| Compound | Symmetry | Theory | Absorption of a small sphere in water (400 to 700 nm) [μm²/μm³] | Absorption of a small sphere in water (700 to 1350 nm) [μm²/μm³] |
|---|---|---|---|---|
| RuMnCr2 | Pmmm | DFT-r2SCAN | 9.9 | 4.6 |
| InZnNbMg | Pmmm | DFT-r2SCAN | 13 | 5.3 |
| Ga2PtSr | Cmcm | DFT-r2SCAN | 24 | 6.3 |
| ZnPtRhFe | F-43m | DFT-r2SCAN | 10 | 4.9 |
| Ga5In4Zn | C2 | DFT-r2SCAN | 4.3 | 1.1 |
| Ga3Zn13 | Amm2 | DFT-r2SCAN | 13 | 5.6 |
| La9Sb5O5 | P4/n | r2SCAN+rVV10 | 9.5 | 2.9 |
| Sc2GeP | Cmcm | DFT-r2SCAN | 12 | 6.0 |